DFT results

According to r²SCAN+rVV10, the reaction RuCp2 → C10H9Ru* + H* (by C-H scission; RuCp2 = bis(cyclopentadienyl)ruthenium) at a full inhibitor layer of bis(dimethylamino)dimethylsilane (bound by SiMe2(NMe2)2 → SiC6H17N2* + ½ H2; 1.9 per nm²) on bare Ru(0001) slab (A = 1.57 nm² per cell) (remark: an unconfirmed saddle; the inhibitors move aside, over an unknown barrier) has an atoms-in-molecules (AIM) charge of the reacting Ru atom at the transition state of 0.08 e, an atoms-in-molecules (AIM) charge of the reacting C atom at the transition state of -0.28 e and an atoms-in-molecules (AIM) charge of the reacting H atom at the transition state of -0.03 e.